Relaxed structures from a DFT study of an adatom of B on free-standing monolayer 2H-MoSe2

They can include metastable forms and reference structures, such as a clean host or a free molecule. Learned potentials proposed many of the starting structures, and made any amorphous part.

A slab (BMo36Se72, charge +1, net moment 2 μB), relaxed in r2SCAN+rVV10:
109
Lattice="19.822 0 0 -9.911 17.1663 0 0 0 19" pbc="T T F"
Se -0.006 1.949 7.669
Se 3.296 1.906 7.717
Se 6.603 1.906 7.694
Se 9.909 1.907 7.686
Se 13.214 1.912 7.689
Se 16.518 1.921 7.699
Se -1.654 4.756 7.714
Se 1.654 4.751 7.716
Se 4.952 4.764 7.694
Se 8.257 4.766 7.684
Se 11.562 4.769 7.683
Se 14.867 4.773 7.691
Se -3.301 7.627 7.694
Se 0.001 7.618 7.701
Se 3.303 7.625 7.693
Se 6.606 7.625 7.686
Se 9.912 7.626 7.683
Se 13.217 7.629 7.687
Se -4.955 10.491 7.693
Se -1.651 10.489 7.694
Se 1.654 10.489 7.691
Se 4.958 10.488 7.687
Se 8.262 10.483 7.687
Se 11.568 10.484 7.689
Se 6.622 13.346 7.691
Se 9.921 13.338 7.693
Se -6.616 13.351 7.706
Se -3.312 13.356 7.698
Se 0.001 13.353 7.691
Se 3.315 13.357 7.692
Se -8.225 16.182 7.663
Se -4.967 16.222 7.711
Se -1.655 16.213 7.691
Se 1.653 16.215 7.687
Se 4.961 16.227 7.693
Se 8.225 16.191 7.653
Mo 0.012 0.006 9.176
Mo 9.912 0.002 9.346
Mo 13.213 0.005 9.348
Mo 8.259 2.862 9.346
Mo 11.559 2.864 9.344
Mo 6.609 5.72 9.346
Mo 9.91 5.72 9.341
Mo 13.211 5.723 9.346
Mo -4.956 8.582 9.349
Mo 4.958 8.581 9.346
Mo 8.261 8.576 9.343
Mo 11.563 8.577 9.345
Mo 0.003 11.445 9.348
Mo 3.31 11.445 9.346
Mo 6.611 11.438 9.347
Mo 1.657 14.309 9.346
Mo 4.974 14.314 9.348
Mo 8.291 14.281 9.348
Mo 3.291 0.008 9.379
Mo 6.611 0.003 9.356
Mo 16.516 0.037 9.352
Mo 1.649 2.844 9.386
Mo 18.163 2.847 9.38
Mo 4.959 2.863 9.36
Mo 14.861 2.87 9.354
Mo 0 5.713 9.366
Mo 3.309 5.723 9.358
Mo 16.512 5.724 9.358
Mo -1.651 8.581 9.353
Mo 1.654 8.581 9.352
Mo -3.305 11.444 9.351
Mo 9.916 11.431 9.351
Mo 13.214 11.437 9.355
Mo -4.964 14.309 9.361
Mo -1.652 14.307 9.35
Mo 11.546 14.297 9.369
Se 3.326 1.918 11.029
Se 6.618 1.911 11.012
Se 9.911 1.909 11.003
Se 13.203 1.912 11.006
Se 16.49 1.923 11.024
Se -1.664 4.779 11.022
Se 1.665 4.782 11.021
Se 4.965 4.775 11.014
Se 8.262 4.769 11.003
Se 11.558 4.769 11.002
Se 14.854 4.777 11.013
Se -3.306 7.635 11.011
Se 0.002 7.632 11.014
Se 3.309 7.636 11.01
Se 6.61 7.627 11.003
Se 9.911 7.623 11.002
Se 13.212 7.627 11.005
Se -4.952 10.486 11.009
Se -1.649 10.492 11.008
Se 1.656 10.494 11.005
Se 4.958 10.488 11.005
Se 8.258 10.475 11.005
Se 11.565 10.474 11.01
Se -6.606 13.337 11.017
Se 6.616 13.343 11.003
Se 9.912 13.315 11.019
Se -3.302 13.352 11.011
Se 0.005 13.353 11.005
Se 3.313 13.356 11.001
Se -4.939 16.215 11.017
Se -1.644 16.213 11.009
Se 1.651 16.214 11.005
Se 4.952 16.222 11.004
Se 8.258 16.212 11.053
Se -8.176 16.165 11.212
B 0.07 0.061 11.347
Se 0.001 2.027 11.252

A slab (BMo36Se72, charge +2, net moment 1 μB), relaxed in HSE06:
109
Lattice="19.6876 0 0 -9.8438 17.05 0 0 0 19" pbc="T T F"
Se 0 1.903 7.649
Se 3.282 1.895 7.644
Se 6.563 1.896 7.625
Se 9.844 1.895 7.616
Se 13.125 1.896 7.626
Se 16.406 1.895 7.645
Se 4.924 4.736 7.625
Se 8.204 4.737 7.612
Se 11.484 4.736 7.612
Se 14.764 4.735 7.626
Se -3.282 7.573 7.624
Se 0 7.561 7.634
Se 3.281 7.573 7.624
Se 6.563 7.577 7.616
Se 9.844 7.576 7.612
Se 13.124 7.577 7.616
Se -4.926 10.421 7.624
Se -1.643 10.418 7.626
Se 1.643 10.418 7.626
Se 4.926 10.422 7.624
Se 8.204 10.418 7.625
Se 11.483 10.418 7.625
Se -6.584 13.268 7.65
Se -3.296 13.269 7.634
Se 0 13.264 7.626
Se 3.296 13.27 7.634
Se 9.844 13.26 7.644
Se -8.196 16.098 7.648
Se -4.938 16.118 7.649
Se -1.644 16.105 7.624
Se 1.645 16.105 7.625
Se 8.198 16.099 7.649
Se -1.645 4.713 7.651
Se 1.645 4.714 7.65
Se 6.584 13.268 7.651
Se 4.94 16.118 7.652
Mo 0.002 0 9.243
Mo 3.273 0.032 9.315
Mo 6.567 0.008 9.283
Mo 9.844 0.004 9.273
Mo 13.122 0.008 9.284
Mo 16.417 0.033 9.317
Mo 1.664 2.818 9.316
Mo 4.929 2.846 9.287
Mo 8.207 2.846 9.269
Mo 11.481 2.846 9.27
Mo 14.759 2.846 9.289
Mo 18.024 2.817 9.317
Mo 0 5.666 9.294
Mo 3.29 5.683 9.283
Mo 6.568 5.684 9.269
Mo 9.844 5.683 9.264
Mo 13.119 5.684 9.27
Mo 16.398 5.682 9.284
Mo -1.643 8.52 9.277
Mo 1.642 8.52 9.277
Mo 4.925 8.523 9.273
Mo 8.205 8.52 9.269
Mo 11.482 8.52 9.269
Mo 14.762 8.523 9.273
Mo -3.287 11.367 9.277
Mo 0 11.367 9.275
Mo 3.287 11.368 9.278
Mo 6.568 11.36 9.284
Mo 9.844 11.358 9.288
Mo 13.12 11.359 9.283
Mo -4.937 14.217 9.293
Mo -1.644 14.213 9.277
Mo 1.644 14.213 9.278
Mo 4.938 14.217 9.295
Mo 8.237 14.2 9.316
Mo 11.452 14.2 9.316
Se 6.582 1.903 10.932
Se 9.844 1.899 10.923
Se 13.105 1.903 10.933
Se -1.657 4.749 10.943
Se 1.658 4.749 10.943
Se 4.939 4.749 10.932
Se 8.209 4.74 10.921
Se 11.478 4.74 10.921
Se 14.748 4.749 10.933
Se -3.287 7.583 10.93
Se 0 7.578 10.932
Se 3.287 7.583 10.929
Se 6.567 7.575 10.922
Se 9.844 7.57 10.921
Se 13.121 7.575 10.923
Se -4.921 10.412 10.929
Se -1.641 10.419 10.926
Se 1.641 10.419 10.926
Se 4.92 10.412 10.929
Se 8.201 10.398 10.933
Se 11.487 10.398 10.933
Se -6.559 13.239 10.942
Se 6.561 13.24 10.943
Se -3.281 13.261 10.931
Se 0 13.262 10.926
Se 3.281 13.261 10.932
Se -4.901 16.111 10.942
Se -1.633 16.105 10.929
Se 1.633 16.105 10.93
Se 4.903 16.111 10.943
Se 3.324 1.919 10.966
Se 16.365 1.919 10.968
Se 9.845 13.212 10.967
Se 0.001 1.962 11.08
Se -8.141 16.068 11.078
Se 8.149 16.069 11.078
B 0.005 0 11.388

A slab (BMo36Se72, charge +1), relaxed in HSE06:
109
Lattice="19.6876 0 0 -9.8438 17.05 0 0 0 19" pbc="T T F"
Se 0.033 2.032 7.539
Se 8.1 16.005 7.539
Se 13.107 1.897 7.646
Se 16.387 1.906 7.619
Se -1.649 4.754 7.648
Se 14.755 4.751 7.647
Se 4.902 16.101 7.648
Se 3.304 1.853 7.718
Se 6.558 1.892 7.691
Se 9.833 1.894 7.668
Se 1.667 4.744 7.674
Se 4.928 4.729 7.687
Se 8.2 4.735 7.676
Se 11.475 4.742 7.66
Se -3.285 7.59 7.661
Se 0.005 7.579 7.668
Se 3.289 7.578 7.679
Se 6.566 7.576 7.682
Se 9.843 7.581 7.676
Se 13.12 7.587 7.668
Se -4.929 10.432 7.684
Se -1.644 10.424 7.675
Se 1.643 10.418 7.675
Se 4.926 10.412 7.679
Se 8.212 10.418 7.687
Se 11.485 10.424 7.691
Se 6.569 13.234 7.674
Se -6.586 13.286 7.736
Se -3.296 13.269 7.695
Se -0.006 13.261 7.675
Se 3.283 13.256 7.668
Se 9.891 13.262 7.718
Se -8.213 16.108 7.736
Se -4.955 16.11 7.736
Se -1.656 16.103 7.684
Se 1.628 16.1 7.661
Mo 19.505 0.105 9.045
Mo 9.844 0.001 9.321
Mo 13.118 0.005 9.303
Mo 16.412 0.016 9.267
Mo 1.67 2.839 9.318
Mo 8.206 2.843 9.331
Mo 11.481 2.845 9.309
Mo 14.758 2.846 9.288
Mo 18.036 2.829 9.267
Mo 0.001 5.675 9.311
Mo 3.291 5.687 9.334
Mo 6.567 5.682 9.334
Mo 9.844 5.683 9.322
Mo 13.121 5.684 9.309
Mo 16.399 5.687 9.303
Mo -4.923 8.525 9.321
Mo -1.641 8.522 9.318
Mo 1.643 8.522 9.325
Mo 4.924 8.524 9.333
Mo 8.206 8.522 9.334
Mo 11.484 8.522 9.331
Mo -3.281 11.366 9.335
Mo 0.002 11.366 9.325
Mo 3.285 11.366 9.325
Mo 6.564 11.356 9.334
Mo -1.64 14.208 9.335
Mo 1.644 14.21 9.318
Mo 4.93 14.212 9.311
Mo 8.22 14.184 9.318
Mo 6.566 0.005 9.35
Mo 4.93 2.843 9.351
Mo 9.847 11.359 9.351
Mo 13.123 11.361 9.35
Mo -8.199 14.226 9.426
Mo -4.919 14.207 9.371
Mo -6.576 17.037 9.426
Se 16.396 1.9 10.921
Se -1.652 4.716 10.938
Se 4.933 16.122 10.938
Se 0.019 1.882 10.982
Se 3.292 1.918 11.011
Se 6.579 1.904 10.997
Se 9.854 1.896 10.971
Se 13.126 1.899 10.951
Se 1.641 4.74 10.969
Se 4.93 4.747 10.992
Se 8.211 4.737 10.981
Se 11.488 4.734 10.965
Se 14.762 4.733 10.951
Se -3.281 7.57 10.965
Se -0.003 7.568 10.968
Se 3.281 7.582 10.984
Se 6.565 7.576 10.985
Se 9.847 7.57 10.981
Se 13.128 7.568 10.971
Se -4.913 10.404 10.985
Se -1.634 10.411 10.976
Se 1.642 10.419 10.975
Se 4.918 10.418 10.984
Se 8.198 10.407 10.992
Se 11.485 10.4 10.998
Se -6.536 13.22 11.024
Se 9.829 13.24 11.011
Se -3.262 13.25 10.999
Se 0.01 13.26 10.976
Se 3.289 13.269 10.968
Se 6.56 13.259 10.969
Se -4.873 16.101 11.024
Se -1.623 16.103 10.985
Se 1.647 16.106 10.965
Se 8.224 16.092 10.982
B -9.533 16.871 10.987
Se -7.926 15.943 11.461

A slab (BMo36Se72, net moment 1 μB), relaxed in HSE06:
109
Lattice="19.6876 0 0 -9.8438 17.05 0 0 0 19" pbc="T T F"
Se 0.005 1.88 7.745
Se 3.28 1.89 7.729
Se 6.557 1.892 7.722
Se 9.832 1.895 7.716
Se 13.108 1.905 7.709
Se 16.404 1.959 7.653
Se -1.633 4.726 7.73
Se 1.64 4.732 7.728
Se 4.919 4.735 7.722
Se 8.199 4.739 7.718
Se 11.478 4.746 7.716
Se 14.759 4.735 7.72
Se -3.28 7.57 7.73
Se 0 7.576 7.727
Se 3.28 7.578 7.725
Se 6.562 7.58 7.722
Se 9.844 7.584 7.722
Se 13.125 7.581 7.724
Se -4.922 10.42 7.73
Se -1.639 10.418 7.729
Se 1.642 10.419 7.727
Se 4.925 10.421 7.728
Se 8.207 10.422 7.728
Se 11.484 10.425 7.731
Se -6.57 13.265 7.738
Se -3.282 13.261 7.73
Se 0.007 13.264 7.729
Se 3.294 13.259 7.728
Se 6.579 13.263 7.743
Se -4.927 16.1 7.731
Se -1.644 16.101 7.724
Se 1.637 16.11 7.718
Se 4.863 16.072 7.651
Se 8.243 16.08 7.684
Se 9.833 13.271 7.753
Se -8.217 16.108 7.753
Mo 16.399 0.003 9.148
Mo 3.285 0.002 9.386
Mo 6.562 -0.001 9.376
Mo 9.84 0.002 9.371
Mo 13.115 0.038 9.354
Mo 19.675 0.002 9.412
Mo -1.616 2.827 9.376
Mo 1.648 2.839 9.383
Mo 4.922 2.842 9.375
Mo 8.197 2.844 9.368
Mo 14.73 2.831 9.356
Mo 11.47 2.85 9.365
Mo 0.002 5.683 9.379
Mo 3.282 5.683 9.374
Mo 6.561 5.684 9.37
Mo 9.839 5.687 9.368
Mo 13.121 5.685 9.371
Mo 16.406 5.67 9.377
Mo -4.922 8.522 9.377
Mo -1.639 8.522 9.378
Mo 1.641 8.525 9.377
Mo 4.922 8.524 9.374
Mo 8.203 8.525 9.374
Mo 11.485 8.526 9.376
Mo -6.561 11.367 9.383
Mo -3.279 11.365 9.379
Mo 0.003 11.367 9.377
Mo 3.283 11.365 9.378
Mo 6.569 11.361 9.382
Mo 9.844 11.363 9.386
Mo -8.206 14.21 9.397
Mo -4.921 14.207 9.383
Mo -1.638 14.21 9.377
Mo 1.652 14.216 9.376
Mo 4.948 14.193 9.373
Mo 8.195 14.219 9.411
Se 0.016 1.906 11.044
Se 3.29 1.898 11.034
Se 6.563 1.896 11.023
Se 9.835 1.899 11.018
Se 13.097 1.91 11.02
Se -1.637 4.73 11.023
Se 1.646 4.739 11.028
Se 4.924 4.738 11.023
Se 8.201 4.738 11.019
Se 11.476 4.741 11.019
Se 14.758 4.723 11.017
Se -3.281 7.569 11.025
Se 0.001 7.578 11.028
Se 3.283 7.577 11.025
Se 6.562 7.575 11.023
Se 9.843 7.576 11.023
Se 13.125 7.575 11.025
Se -4.918 10.415 11.029
Se -1.638 10.418 11.027
Se 1.641 10.419 11.028
Se 4.922 10.413 11.028
Se 8.204 10.41 11.033
Se 11.488 10.414 11.032
Se 6.56 13.242 11.043
Se 9.846 13.248 11.042
Se -6.558 13.258 11.038
Se -3.276 13.26 11.029
Se 0.008 13.266 11.025
Se 3.289 13.262 11.022
Se -8.19 16.107 11.043
Se -4.916 16.102 11.032
Se -1.638 16.104 11.025
Se 1.649 16.116 11.016
Se 4.898 16.088 11.14
Se 16.408 1.931 11.154
B 6.673 16.994 11.239
Se 8.357 16.014 11.349

A slab (BMo36Se72, charge -1, net moment 2 μB), relaxed in r2SCAN+rVV10:
109
Lattice="19.822 0 0 -9.911 17.1663 0 0 0 19" pbc="T T F"
Se 0.001 2.022 7.687
Se -8.162 16.156 7.689
Se 8.162 16.154 7.688
Se 3.31 1.91 7.805
Se 6.611 1.904 7.809
Se 9.912 1.903 7.813
Se 13.213 1.904 7.809
Se 16.514 1.91 7.804
Se -1.657 4.78 7.803
Se 1.659 4.78 7.804
Se 4.955 4.772 7.809
Se 8.259 4.767 7.812
Se 11.564 4.767 7.812
Se 14.868 4.772 7.809
Se -3.301 7.634 7.814
Se 0.001 7.632 7.816
Se 3.303 7.634 7.814
Se 6.605 7.631 7.813
Se 9.912 7.63 7.812
Se 13.219 7.631 7.813
Se -4.95 10.489 7.814
Se -1.649 10.491 7.817
Se 1.651 10.491 7.817
Se 4.951 10.489 7.814
Se 8.256 10.489 7.809
Se 11.568 10.489 7.809
Se -6.6 13.34 7.804
Se 0.001 13.349 7.817
Se 3.302 13.35 7.816
Se 6.601 13.34 7.804
Se 9.912 13.344 7.805
Se -3.301 13.35 7.816
Se -4.942 16.212 7.804
Se -1.648 16.208 7.814
Se 1.649 16.208 7.814
Se 4.943 16.212 7.804
Mo -0.001 0.001 9.059
Mo 3.309 0.002 9.446
Mo 16.515 0.001 9.446
Mo -1.655 2.864 9.446
Mo 1.658 2.864 9.446
Mo 8.26 14.298 9.446
Mo 11.563 14.299 9.447
Mo 4.961 2.863 9.461
Mo 8.26 2.859 9.468
Mo 11.563 2.859 9.467
Mo 14.863 2.863 9.461
Mo -3.303 5.728 9.468
Mo 0.001 5.721 9.466
Mo 3.304 5.728 9.468
Mo 6.607 5.723 9.468
Mo 9.912 5.722 9.467
Mo 13.216 5.723 9.467
Mo -4.952 8.584 9.472
Mo -1.65 8.585 9.473
Mo 1.652 8.585 9.473
Mo 4.954 8.584 9.472
Mo 8.259 8.583 9.468
Mo 11.565 8.583 9.468
Mo -6.602 11.441 9.468
Mo -3.301 11.444 9.473
Mo 0.001 11.444 9.475
Mo 3.302 11.444 9.474
Mo 6.603 11.441 9.468
Mo 9.912 11.438 9.461
Mo -4.956 14.306 9.466
Mo -1.65 14.303 9.473
Mo 1.651 14.303 9.473
Mo 4.958 14.306 9.466
Mo -3.298 17.163 9.468
Mo 0.001 17.163 9.472
Mo 3.3 17.163 9.468
Se 3.304 1.907 11.107
Se 6.606 1.907 11.123
Se 9.912 1.907 11.125
Se 13.218 1.907 11.123
Se 16.52 1.906 11.106
Se -1.651 4.76 11.117
Se 1.652 4.76 11.117
Se 4.955 4.766 11.123
Se 8.259 4.767 11.123
Se 11.564 4.767 11.123
Se 14.868 4.766 11.123
Se -3.301 7.629 11.129
Se 0.001 7.624 11.128
Se 3.303 7.629 11.13
Se 6.608 7.629 11.126
Se 9.912 7.63 11.123
Se 13.216 7.629 11.125
Se -4.954 10.492 11.129
Se -1.651 10.49 11.131
Se 1.652 10.49 11.132
Se 4.956 10.492 11.13
Se 8.261 10.492 11.123
Se 11.562 10.492 11.123
Se -6.614 13.355 11.117
Se -3.308 13.354 11.128
Se 0.001 13.351 11.131
Se 3.309 13.354 11.128
Se 6.615 13.355 11.117
Se 9.912 13.351 11.107
Se -4.962 16.216 11.117
Se -1.652 16.211 11.129
Se 1.654 16.211 11.129
Se 4.964 16.216 11.117
B 0.001 0 11.189
Se 0.001 1.982 11.311
Se -8.193 16.174 11.313
Se 8.195 16.174 11.311

A slab (BMo36Se72, charge -1), relaxed in r2SCAN+rVV10:
109
Lattice="19.822 0 0 -9.911 17.1663 0 0 0 19" pbc="T T F"
Se -0.097 2.13 7.575
Se -8.114 16.016 7.575
Se 3.253 1.877 7.733
Se 6.6 1.89 7.727
Se 4.938 4.769 7.727
Se 1.642 4.859 7.695
Se 3.305 7.665 7.749
Se -4.881 16.158 7.695
Se -1.62 16.195 7.749
Se 9.912 1.901 7.758
Se 13.21 1.905 7.788
Se 16.482 1.892 7.808
Se -1.692 4.815 7.77
Se 8.251 4.763 7.755
Se 11.558 4.766 7.775
Se 14.854 4.773 7.789
Se -3.313 7.641 7.783
Se 6.603 7.632 7.758
Se 9.907 7.625 7.775
Se 13.211 7.626 7.787
Se -0.011 7.663 7.761
Se -4.949 10.475 7.783
Se -1.643 10.495 7.772
Se 1.664 10.511 7.766
Se 4.969 10.514 7.771
Se 8.256 10.487 7.788
Se 11.562 10.476 7.789
Se -6.586 13.292 7.77
Se -3.279 13.324 7.761
Se 9.88 13.327 7.808
Se 0.024 13.351 7.766
Se 3.339 13.371 7.79
Se 6.65 13.389 7.814
Se 1.68 16.211 7.771
Se 5.01 16.229 7.814
Se 8.447 16.32 8.003
Mo 0.585 0.337 9.089
Mo 1.549 2.977 9.333
Mo -6.558 17.018 9.333
Mo 4.936 2.849 9.36
Mo 8.24 2.845 9.4
Mo 11.546 2.858 9.43
Mo 18.106 2.908 9.423
Mo -3.318 5.745 9.445
Mo 3.294 5.745 9.389
Mo 6.585 5.712 9.4
Mo 9.898 5.714 9.423
Mo 13.202 5.722 9.442
Mo 0.001 5.756 9.407
Mo -1.653 8.598 9.433
Mo 1.652 8.602 9.416
Mo 4.956 8.595 9.416
Mo 8.249 8.569 9.43
Mo 11.557 8.571 9.442
Mo 14.865 8.581 9.446
Mo -6.594 11.419 9.445
Mo -3.291 11.435 9.433
Mo 6.608 11.449 9.446
Mo 0.012 11.45 9.427
Mo 3.314 11.452 9.432
Mo 11.572 14.225 9.423
Mo -4.925 14.287 9.407
Mo -1.634 14.295 9.416
Mo 1.664 14.309 9.432
Mo -3.288 17.145 9.389
Mo 0.011 17.16 9.416
Mo 3.309 17.163 9.446
Mo 16.504 0.035 9.513
Mo 14.842 2.874 9.452
Mo 9.911 11.415 9.452
Mo 4.98 14.318 9.465
Mo 8.283 14.274 9.513
Se 3.229 1.863 10.924
B 9.738 17.065 10.925
Se 6.565 1.896 11.037
Se 4.925 4.736 11.037
Se 9.883 1.901 11.071
Se 13.188 1.912 11.099
Se 16.494 1.948 11.117
Se -1.651 4.804 11.086
Se 1.651 4.797 11.059
Se 8.23 4.75 11.059
Se 11.54 4.763 11.088
Se 14.851 4.784 11.105
Se -3.3 7.644 11.102
Se 0.006 7.645 11.078
Se 3.304 7.634 11.063
Se 6.589 7.607 11.071
Se 9.895 7.611 11.088
Se 13.207 7.624 11.1
Se -4.94 10.485 11.102
Se -1.637 10.498 11.091
Se 1.66 10.496 11.084
Se 4.954 10.484 11.089
Se 8.25 10.463 11.099
Se 11.569 10.468 11.105
Se -6.575 13.333 11.087
Se -3.287 13.348 11.078
Se 6.602 13.323 11.133
Se 9.934 13.309 11.117
Se 0.01 13.355 11.084
Se 3.309 13.354 11.096
Se -4.931 16.196 11.059
Se -1.647 16.21 11.063
Se 1.646 16.213 11.089
Se 4.929 16.221 11.133
Se -0.044 1.966 11.154
Se -8.229 16.144 11.155
Se 8.112 16.127 11.425

A slab (BMo36Se72, charge -1, net moment 2 μB), relaxed in HSE06:
109
Lattice="19.6876 0 0 -9.8438 17.05 0 0 0 19" pbc="T T F"
Se 0 2.03 7.691
Se -8.088 16.036 7.693
Se 8.087 16.035 7.692
Se 3.29 1.899 7.825
Se 6.569 1.892 7.831
Se 9.844 1.891 7.837
Se 13.12 1.892 7.831
Se 16.398 1.899 7.825
Se 4.923 4.742 7.831
Se 8.203 4.736 7.836
Se 11.485 4.736 7.836
Se 14.765 4.742 7.831
Se -1.648 4.752 7.824
Se 1.649 4.752 7.824
Se -3.28 7.584 7.838
Se 0 7.582 7.839
Se 3.28 7.584 7.838
Se 6.56 7.579 7.837
Se 9.844 7.578 7.836
Se 13.129 7.58 7.837
Se -4.916 10.418 7.838
Se -1.639 10.421 7.842
Se 1.639 10.421 7.842
Se 4.916 10.418 7.838
Se 8.198 10.415 7.831
Se 11.49 10.415 7.832
Se -6.553 13.247 7.824
Se 6.553 13.246 7.824
Se -3.278 13.259 7.839
Se 0 13.259 7.842
Se 3.278 13.259 7.839
Se 9.844 13.251 7.826
Se -4.904 16.101 7.824
Se -1.636 16.098 7.838
Se 1.636 16.098 7.838
Se 4.905 16.101 7.824
Mo -0.001 0.002 9.036
Mo 3.292 0.004 9.457
Mo 16.396 0.004 9.456
Mo 1.651 2.849 9.456
Mo 4.929 2.845 9.475
Mo 8.205 2.841 9.484
Mo 11.484 2.841 9.484
Mo 14.76 2.845 9.475
Mo 18.038 2.849 9.455
Mo -3.282 5.69 9.483
Mo 0 5.683 9.481
Mo 3.283 5.69 9.483
Mo 6.563 5.685 9.484
Mo 9.844 5.683 9.484
Mo 13.125 5.685 9.484
Mo -4.919 8.526 9.489
Mo -1.64 8.527 9.49
Mo 1.64 8.527 9.49
Mo 4.92 8.526 9.489
Mo 8.202 8.524 9.484
Mo 11.486 8.524 9.484
Mo -6.557 11.362 9.483
Mo -3.279 11.366 9.49
Mo 0 11.367 9.493
Mo 3.279 11.366 9.49
Mo 6.558 11.362 9.483
Mo 9.844 11.359 9.476
Mo -4.922 14.208 9.481
Mo -1.639 14.207 9.49
Mo 1.639 14.207 9.49
Mo 4.922 14.208 9.481
Mo 8.202 14.196 9.456
Mo 11.486 14.196 9.457
Mo -3.275 17.047 9.483
Mo 0 17.047 9.489
Mo 3.275 17.047 9.483
Se 3.28 1.894 11.108
Se 6.561 1.895 11.131
Se 9.844 1.894 11.135
Se 13.127 1.895 11.131
Se 16.408 1.893 11.108
Se -1.641 4.727 11.123
Se 1.642 4.727 11.123
Se 4.922 4.734 11.131
Se 8.203 4.736 11.133
Se 11.485 4.736 11.133
Se 14.766 4.734 11.131
Se -3.28 7.577 11.138
Se 0 7.572 11.137
Se 3.28 7.577 11.138
Se 6.563 7.577 11.135
Se 9.844 7.578 11.133
Se 13.125 7.577 11.135
Se -4.922 10.421 11.139
Se -1.641 10.419 11.142
Se 1.641 10.419 11.142
Se 4.922 10.421 11.139
Se 8.205 10.42 11.131
Se 11.483 10.42 11.131
Se -6.57 13.265 11.123
Se -3.287 13.264 11.137
Se 0 13.261 11.142
Se 3.287 13.264 11.137
Se 6.571 13.265 11.123
Se 9.844 13.262 11.109
Se -4.929 16.108 11.123
Se -1.642 16.102 11.138
Se 1.642 16.102 11.138
Se 4.93 16.108 11.123
B 0.001 -0.001 11.151
Se 0.001 1.977 11.306
Se -8.131 16.061 11.309
Se 8.132 16.061 11.307

A slab (BMo36Se72, charge -2, net moment 1 μB), relaxed in r2SCAN+rVV10:
109
Lattice="19.822 0 0 -9.911 17.1663 0 0 0 19" pbc="T T F"
Se -0.002 1.916 6.816
Se 3.3 1.906 6.818
Se 6.607 1.907 6.817
Se 9.915 1.906 6.817
Se 13.223 1.905 6.82
Se 16.522 1.916 6.811
Se -1.649 4.768 6.824
Se 1.65 4.77 6.82
Se 4.955 4.768 6.817
Se 8.261 4.77 6.816
Se 11.567 4.77 6.817
Se 14.871 4.769 6.821
Se -3.302 7.631 6.822
Se 0.001 7.63 6.822
Se 3.304 7.633 6.82
Se 6.608 7.633 6.817
Se 9.914 7.632 6.816
Se 13.218 7.632 6.819
Se -4.953 10.492 6.822
Se -1.649 10.492 6.823
Se 1.653 10.493 6.822
Se 4.956 10.493 6.819
Se 8.261 10.499 6.82
Se 11.566 10.495 6.821
Se -6.607 13.354 6.824
Se -3.303 13.352 6.822
Se 0.003 13.352 6.822
Se 3.309 13.355 6.824
Se 6.603 13.353 6.814
Se 9.92 13.351 6.811
Se -8.253 16.207 6.816
Se -4.955 16.211 6.82
Se -1.649 16.212 6.82
Se 1.655 16.212 6.819
Se 4.955 16.208 6.815
Se 8.262 16.214 6.854
Mo 0.036 0.021 8.468
Mo 3.305 0 8.473
Mo 6.609 0 8.472
Mo 9.914 0.001 8.472
Mo 16.487 0.026 8.468
Mo 1.652 2.863 8.474
Mo 4.954 2.861 8.47
Mo 8.261 2.86 8.469
Mo 11.566 2.862 8.47
Mo 14.875 2.862 8.474
Mo 18.167 2.86 8.482
Mo -3.299 5.725 8.477
Mo 0.001 5.725 8.476
Mo 3.304 5.724 8.472
Mo 6.608 5.724 8.469
Mo 9.914 5.724 8.47
Mo 13.216 5.724 8.473
Mo -4.954 8.584 8.475
Mo -1.65 8.584 8.476
Mo 1.652 8.585 8.475
Mo 4.958 8.585 8.472
Mo 8.261 8.585 8.47
Mo 11.565 8.584 8.472
Mo -6.603 11.447 8.476
Mo -3.302 11.446 8.476
Mo 0.003 11.446 8.476
Mo 3.305 11.445 8.476
Mo 6.605 11.451 8.473
Mo 9.916 11.452 8.474
Mo -4.953 14.305 8.476
Mo -1.651 14.305 8.475
Mo 1.654 14.307 8.476
Mo 4.96 14.307 8.481
Mo 8.264 14.265 8.468
Mo 11.56 14.302 8.481
Mo 3.308 17.161 8.473
Se 0.004 1.912 10.14
Se 3.305 1.908 10.128
Se 6.607 1.909 10.124
Se 9.914 1.909 10.124
Se 13.218 1.907 10.126
Se 16.516 1.912 10.145
Se -1.649 4.77 10.133
Se 1.654 4.769 10.129
Se 4.957 4.768 10.124
Se 8.261 4.77 10.122
Se 11.564 4.769 10.125
Se 14.868 4.769 10.128
Se -3.303 7.632 10.131
Se 0.002 7.631 10.131
Se 3.307 7.631 10.127
Se 6.61 7.632 10.124
Se 9.912 7.631 10.125
Se 13.216 7.631 10.128
Se -4.953 10.491 10.131
Se -1.649 10.492 10.13
Se 1.653 10.492 10.131
Se 4.958 10.492 10.129
Se 8.261 10.494 10.126
Se 11.564 10.493 10.128
Se 9.913 13.348 10.144
Se -6.605 13.353 10.133
Se -3.302 13.353 10.131
Se 0.002 13.353 10.13
Se 3.306 13.353 10.132
Se 6.609 13.35 10.141
Se -8.253 16.214 10.14
Se -4.954 16.214 10.129
Se -1.649 16.215 10.127
Se 1.654 16.215 10.129
Se 4.955 16.215 10.14
Se 8.261 16.214 10.222
B 8.273 16.218 12.189
